| Formula | Symmetry | Theory | Result |
|---|---|---|---|
| Sc5Rh4Al | #123 | r²SCAN | mean Bader charge on scandium atoms 1.53 e; mean Bader charge on rhodium atoms -1.65 e; mean Bader charge on aluminum atoms -1.07 e |
| Mn6Sn2CN | #123 | r²SCAN | mean Bader charge on manganese atoms 0.78 e; mean Bader charge on tin atoms -0.66 e; mean Bader charge on carbon atoms -1.69 e; mean Bader charge on nitrogen atoms -1.67 e |
| LiCaWF8 | #82 | r2SCAN+U | mean Bader charge on lithium atoms 0.92 e; mean Bader charge on calcium atoms 1.71 e; mean Bader charge on tungsten atoms 3.19 e; mean Bader charge on fluorine atoms -0.73 e |
| HfPt7 | I4/mmm | r²SCAN | mean Bader charge on hafnium atoms 2.01 e; mean Bader charge on platinum atoms -0.29 e |
| RbPdH3 | #194 | r²SCAN | mean Bader charge on rubidium atoms 0.80 e; mean Bader charge on palladium atoms 0.03 e; mean Bader charge on hydrogen atoms -0.28 e |
| antiperovskite Nd3SnN | #221 | r2SCAN+rVV10 | mean Bader charge on neodymium atoms 1.30 e; mean Bader charge on tin atoms -1.98 e; mean Bader charge on nitrogen atoms -1.90 e |
| Sc8MgZr2 | C2/m | r²SCAN | mean Bader charge on scandium atoms 0.68 e; mean Bader charge on magnesium atoms -0.92 e; mean Bader charge on zirconium atoms -2.25 e |
| Th6Mn23-type Zr6Fe23 | Fm-3m | r²SCAN | mean Bader charge on zirconium atoms 1.36 e; mean Bader charge on iron atoms -0.35 e |